First-principles data

We ran DFT-HSE06 on a complex of Zn on a lattice site and the Na interstitial (Zn(Si)–Na(i)) in Si-I (charge 0, spin 1/2, about Cs symmetry, nucleus: Zn with 4 Si at 2.29 to 2.71 Å and 1 Na at 2.50 Å, part of the defect, 2.71 Å from the atom with the most spin) (remark: probably depends on the cell's size; the isotropic part lacks core polarization) and found that its ⁶⁷Zn A-tensor principal value closest to zero is 6.14 MHz, its ⁶⁷Zn HFC tensor eigenvalue of intermediate magnitude is -14.4 MHz and its ⁶⁷Zn principal hyperfine coupling constant (largest in magnitude) is -14.6 MHz. When a complex of Hf at the Al position and Zn at the Al position (HfAl–ZnAl) in alpha-Al2O3 in R-3c (charge -1, spin 1/2, about C1 symmetry, nucleus: Zn with 6 O at 1.91 to 2.25 Å, part of the defect, 2.82 Å from the atom with the most spin) is calculated with DFT-HSE06 (remark: the isotropic part lacks core polarization), the ⁶⁷Zn A-tensor principal value closest to zero is 1.93 MHz, the ⁶⁷Zn HFC tensor eigenvalue of intermediate magnitude is 2.17 MHz and the ⁶⁷Zn principal hyperfine coupling constant (largest in magnitude) is 3.34 MHz. We ran DFT-HSE06 on a complex of Ag at the Zn position and Sn at the Zn position (AgZn–SnZn) in wurtzite ZnO in P6_3mc (charge +2, spin 1/2, about C1 symmetry, nucleus: Zn with 4 O at 1.96 to 1.98 Å, 3.44 Å from the atom with the most spin) (remark: the isotropic part lacks core polarization) and found that its ⁶⁷Zn A-tensor principal value closest to zero is -4.98 MHz, its ⁶⁷Zn HFC tensor eigenvalue of intermediate magnitude is -5.74 MHz and its ⁶⁷Zn principal hyperfine coupling constant (largest in magnitude) is -7.35 MHz.